Simulation summary

Compound & Symmetry & Case & Theory & Remark & Result \\
\hline
Sc$_{4}$HfN$_{5}$ & Immm & (010) surface plane, film thickness 4.5 Å & PBEsol & - & DOS within ~0.2 eV of E$_{F}$ 0.292 states/eV per atom \\
Ta$_{4}$GeS$_{7}$ & R3m & middle dopant–dopant configuration & rev-vdW-DF2 & - & DOS within ~0.4 eV of E$_{F}$ 0.565 states/eV per atom \\
Co$_{3}$NiPt$_{4}$ & P1 & - & SevenNet-l3i5 (machine-learned potential) & - & mean atomic volume 13.4 A^3/atom \\
La4GeAsS2 & P2/m & neutral S vacancy (site 2 of 2), 32-atom cell & HSE06 & - & DOS within ~0.4 eV of E$_{F}$ 0.306 states/eV per atom \\
Rh$_{2}$ZnIn$_{2}$ & P4/mbm & (100) surface plane, film thickness 6.5 Å & vdW-DF2 & - & DOS within ~0.2 eV of E$_{F}$ 0.847 states/eV per atom \\
NaTaO$_{3}$ & Cmcm & neutral Ta on the Na site (4-fold site), cell size N$_{atoms}$ = 40 & r2SCAN & - & mean outward relaxation of the nearest neighbours around the defect -0.259 angstrom; maximum host-atom displacement 0.309 angstrom \\
CoAu$_{2}$Zn$_{5}$ & I4/mmm & (100) surface plane, film thickness 7.9 Å & PET-OMat-S (machine-learned potential) & - & surface energy σ 0.98 J m⁻² \\
Ag2Cu3Al2 & R3m & neutral Al vacancy (next to 6 Al and 6 Cu), 28-atom cell & r2SCAN+D3(BJ) & - & DOS within ~0.4 eV of E$_{F}$ 0.291 states/eV per atom \\
Ag2HgSiSe3Te & Cm & (010) surface, 8.3 Å film & HSE06 & - & computed energy gap 2.09 eV \\
Mo$_{2}$C & P-31m & Hf substitutional on Mo, 1 of 18 replaced & r2SCAN & doubtful & ΔE$_{sub}$ -1.40 eV \\
AuCu$_{2}$Sn$_{4}$ & R-3m & - & PET-OMat-S (machine-learned potential) & without LO-TO splitting & highest optical phonon frequency at Γ 169 cm⁻¹ \\
CaGe$_{2}$P$_{2}$ & R-3m & Sb substitutional on Ge, 1 of 14 replaced & MS-B86bl & - & DOS within ~0.4 eV of E$_{F}$ 0.178 states/eV per atom \\